DFT results

α-As2Te3, silicon incorporated on the arsenic sublattice, on the 4i site with 6 Te neighbours at a mean 2.87 Å by HSE06 hybrid DFT => Si–Te nearest-neighbour bond length for charge +1 2.63 Å, Si dopant offset from the lattice site at q = +1 0.08 Å, Si–Te nearest-neighbour bond length for charge 0 2.66 Å, Si dopant offset from the lattice site at q = 0 0.06 Å, Si–Te nearest-neighbour bond length for charge -1 2.72 Å, Si dopant offset from the lattice site at q = -1 0.12 Å